{"formula": "ordered SnSe0.5S1.5", "sg": "R-3m, No. 166", "xc": "r2SCAN+rVV10", "highest zone-centre vibration of the computed cell [cm⁻¹]": 331.7, "energy of mixing from SnSe2 and SnS2 in the R-3m structure [meV/atom]": 4.854}
{"formula": "ZrCoGe2Si2", "sg": "R3m, No. 160", "case": "in the TiCoGe2Si2 lattice", "xc": "r2SCAN", "mean distance to the nearest neighbour [Å]": 2.334, "mean distance from the Zr site to its 8 nearest neighbours [Å]": 2.757}
{"formula": "WMoSi4", "sg": "P4/nmm", "xc": "r2SCAN+SOC", "density of states within about 0.4 eV of the Fermi level [states/eV per atom]": 0.088}
{"formula": "Ge6S2Se3Te", "sg": "P2/m, No. 10", "xc": "MACE-MPA-0 (machine-learned potential)", "volume [Å³/atom]": 22.5}